Simulation summary

tetragonal AgCuInGaTe4 in I-4 | r²SCAN+rVV10 | pressure derivative of the band gap 69.6 meV/GPa | theoretical volumetric deformation potential of the energy gap -3.54 eV | theoretical hydrostatic deformation potential of the lowest direct gap (dE/d ln V) -3.54 eV | incompressibility K 50.8 GPa
In2TeS5 in P1 | r²SCAN+rVV10 | pressure derivative of the band gap -53.1 meV/GPa | theoretical volumetric deformation potential of the energy gap 0.99 eV | theoretical hydrostatic deformation potential of the lowest direct gap (dE/d ln V) 1.93 eV | incompressibility K 18.7 GPa
NaBaAgGeS4 in I-4 | r2SCAN meta-GGA | pressure derivative of the band gap -45.3 meV/GPa | theoretical volumetric deformation potential of the energy gap 1.90 eV | theoretical hydrostatic deformation potential of the lowest direct gap (dE/d ln V) 1.90 eV | incompressibility K 41.8 GPa
orthorhombic Ba3Pb2(BO3)3Br in C222_1 | r2SCAN meta-GGA | pressure derivative of the band gap -45.5 meV/GPa | theoretical volumetric deformation potential of the energy gap 2.38 eV | theoretical hydrostatic deformation potential of the lowest direct gap (dE/d ln V) 3.04 eV | incompressibility K 52.2 GPa
orthorhombic Sr2ZnF6 in Cmce | r2SCAN meta-GGA | pressure derivative of the band gap 28.5 meV/GPa | theoretical volumetric deformation potential of the energy gap -1.91 eV | theoretical hydrostatic deformation potential of the lowest direct gap (dE/d ln V) -1.85 eV | incompressibility K 67.0 GPa
BiGa2RuO8 in Cmmm | r2SCAN meta-GGA | pressure derivative of the band gap 0.5 meV/GPa | theoretical volumetric deformation potential of the energy gap -0.10 eV | theoretical hydrostatic deformation potential of the lowest direct gap (dE/d ln V) -0.56 eV | normalized volume derivative of the magnetic moment, (V/M)(dM/dV) 1.14 | incompressibility K 200 GPa
tetragonal CsPb in I4_1/acd | r2SCAN meta-GGA | pressure derivative of the band gap -180 meV/GPa | theoretical volumetric deformation potential of the energy gap 1.91 eV | theoretical hydrostatic deformation potential of the lowest direct gap (dE/d ln V) 1.91 eV | incompressibility K 10.6 GPa
avogadrite (KBF4) in Pnma | r2SCAN meta-GGA | pressure derivative of the band gap 219 meV/GPa | theoretical volumetric deformation potential of the energy gap -5.19 eV | theoretical hydrostatic deformation potential of the lowest direct gap (dE/d ln V) -5.21 eV | incompressibility K 23.7 GPa
triclinic CsBi2Br7 in P-1 | r²SCAN+rVV10 | pressure derivative of the band gap -68.2 meV/GPa | theoretical volumetric deformation potential of the energy gap 1.07 eV | theoretical hydrostatic deformation potential of the lowest direct gap (dE/d ln V) 1.21 eV | incompressibility K 15.6 GPa
sillenite Bi12CoO20 | r²SCAN+U | pressure derivative of the band gap -67.4 meV/GPa | theoretical volumetric deformation potential of the energy gap 4.19 eV | theoretical hydrostatic deformation potential of the lowest direct gap (dE/d ln V) 4.19 eV | normalized volume derivative of the magnetic moment, (V/M)(dM/dV) 0.01 | incompressibility K 62.2 GPa
tetragonal SrMgBiF in P4/nmm | r²SCAN+rVV10 | pressure derivative of the band gap -1.2 meV/GPa | theoretical volumetric deformation potential of the energy gap 0.06 eV | theoretical hydrostatic deformation potential of the lowest direct gap (dE/d ln V) 0.24 eV | incompressibility K 44.7 GPa
trigonal CaAg2Se2 in P-3m1 | r2SCAN meta-GGA | pressure derivative of the band gap 28.6 meV/GPa | theoretical volumetric deformation potential of the energy gap -1.63 eV | theoretical hydrostatic deformation potential of the lowest direct gap (dE/d ln V) -1.34 eV | incompressibility K 57.1 GPa
monoclinic RhGeTe in P2_1/c | r2SCAN meta-GGA | pressure derivative of the band gap 10.3 meV/GPa | theoretical volumetric deformation potential of the energy gap -1.20 eV | theoretical hydrostatic deformation potential of the lowest direct gap (dE/d ln V) -2.24 eV | incompressibility K 116 GPa
cubic MgO in Fm-3m | r2SCAN meta-GGA | pressure derivative of the band gap 61.1 meV/GPa | theoretical volumetric deformation potential of the energy gap -10.2 eV | theoretical hydrostatic deformation potential of the lowest direct gap (dE/d ln V) -10.2 eV | incompressibility K 167 GPa; vs expt.: bulk modulus = 160.3 GPa (ground-state structure, not zinc-blende)
orthorhombic AgAuSe in Cmcm | r2SCAN meta-GGA | pressure derivative of the band gap 25.8 meV/GPa | theoretical volumetric deformation potential of the energy gap -0.81 eV | theoretical hydrostatic deformation potential of the lowest direct gap (dE/d ln V) -0.73 eV | incompressibility K 31.5 GPa
cubic Cd4Al6MoO16 in I-43m | r2SCAN meta-GGA | pressure derivative of the band gap 38.0 meV/GPa | theoretical volumetric deformation potential of the energy gap -3.52 eV | theoretical hydrostatic deformation potential of the lowest direct gap (dE/d ln V) -3.56 eV | incompressibility K 92.7 GPa
cubic Ag4(SO4)Te in P2_13 | r2SCAN meta-GGA | pressure derivative of the band gap 91.0 meV/GPa | theoretical volumetric deformation potential of the energy gap -4.00 eV | theoretical hydrostatic deformation potential of the lowest direct gap (dE/d ln V) -3.13 eV | incompressibility K 43.9 GPa
triclinic Ag2Sb2S5 in P-1 | r2SCAN meta-GGA | pressure derivative of the band gap -22.6 meV/GPa | theoretical volumetric deformation potential of the energy gap 0.47 eV | theoretical hydrostatic deformation potential of the lowest direct gap (dE/d ln V) -0.03 eV | incompressibility K 20.7 GPa
chalcopyrite BeSnAs2 | r2SCAN meta-GGA | pressure derivative of the band gap -20.4 meV/GPa | theoretical volumetric deformation potential of the energy gap 1.38 eV | theoretical hydrostatic deformation potential of the lowest direct gap (dE/d ln V) 1.37 eV | incompressibility K 68.0 GPa
triclinic Fe5Sb(PO4)6 in P1 | r²SCAN+U | pressure derivative of the band gap -15.6 meV/GPa | theoretical volumetric deformation potential of the energy gap 2.16 eV | theoretical hydrostatic deformation potential of the lowest direct gap (dE/d ln V) 3.25 eV | normalized volume derivative of the magnetic moment, (V/M)(dM/dV) 0.04 | incompressibility K 139 GPa
orthorhombic BaLaCuTiO6 in Pmma | r2SCAN meta-GGA | pressure derivative of the band gap 6.2 meV/GPa | theoretical volumetric deformation potential of the energy gap -1.13 eV | theoretical hydrostatic deformation potential of the lowest direct gap (dE/d ln V) -1.10 eV | normalized volume derivative of the magnetic moment, (V/M)(dM/dV) 0.04 | incompressibility K 183 GPa
tetragonal Ag2ScInS4 in I-4 | r2SCAN meta-GGA | pressure derivative of the band gap 29.2 meV/GPa | theoretical volumetric deformation potential of the energy gap -1.73 eV | theoretical hydrostatic deformation potential of the lowest direct gap (dE/d ln V) -1.61 eV | incompressibility K 59.2 GPa
KCO2N3 in P21/c | r2SCAN meta-GGA | pressure derivative of the band gap -25.9 meV/GPa | theoretical volumetric deformation potential of the energy gap 0.40 eV | theoretical hydrostatic deformation potential of the lowest direct gap (dE/d ln V) 0.40 eV | incompressibility K 15.4 GPa
monoclinic SrSnV2O8 in C2/c | r2SCAN meta-GGA | pressure derivative of the band gap 32.1 meV/GPa | theoretical volumetric deformation potential of the energy gap -1.80 eV | theoretical hydrostatic deformation potential of the lowest direct gap (dE/d ln V) -1.11 eV | incompressibility K 55.9 GPa